According to DFT-PBE, ordered CuIn0.5Al0.5O2 (P-3m1, No. 164) has an electron effective mass m* of 0.52 m0.
According to DFT-PBEsol, an ultrathin sheet of ordered Hf0.25Zr0.75Se1.5S0.5 has an electron effective mass m* of 0.29 m0.